Computed values

With r²SCAN+D3(BJ), we obtain for Zn3Sb6SeS2 [Cm] a density of 5.331 g/cm³, an average distance from each atom to its closest neighbor of 2.580 Å, a lattice constant a of 6.922 Å, a lattice parameter b of 11.99 Å, a unit-cell parameter c of 8.354 Å and an interaxial angle β in the conventional cell of 106.0 °.
Calculations on Pd2NiTi [P4/mmm] with r2SCAN yield a density of 9.691 g/cm³, an average distance from each atom to its closest neighbor of 2.676 Å, an avg. distance from Ni to its 12 NNs of 2.685 Å and an avg. distance from Pd to its 12 NNs of 2.685 Å.